First-principles data

| formula | symmetry | system | method | remark | result |
|---|---|---|---|---|---|
| CrSnF6 | R-3 | using the CuSnF6 cell parameters | DFT-PBEsol | - | electronic DOS in a window of about ±0.2 eV centered on the Fermi energy 0.433 states/eV per atom; electron spin polarization in an energy window around E_F 7.00 % |
| LiCuIBr | P3m1 | - | optB88-vdW | doubtful | directionally averaged hole effective mass (harmonic mean) 0.709 mₑ |
| NiO8I2 | - | 2D form | DFT-PBEsol | doubtful | calculated VBM–CBM gap 0.75 eV |
| Ge2SSe | R-3m | - | DFT-r2SCAN | - | E_form -0.14 eV atom⁻¹ |
| GaB2N2P | Imm2 | - | DFT-PBEsol | - | electronic DOS in a window of about ±0.2 eV centered on the Fermi energy 0.117 states/eV per atom |
| Sc2YN3 | I4/mmm | +1.6% biaxial strain in (001), no Poisson relaxation | DFT-PBEsol | - | mean NN distance 2.224 angstrom; minimum distance from Y to its nearest neighbors 2.352 angstrom; maximum distance from Y to its first-shell neighbors 2.379 angstrom |
| lithium phosphide | P6/mmm | - | DFT (LDA) | - | electron effective mass 0.36 mₑ |
| Ir3Cd3AlAs | Pmm2 | - | DFT-PBEsol | - | electronic DOS in a window of about ±0.2 eV centered on the Fermi energy 0.523 states/eV per atom |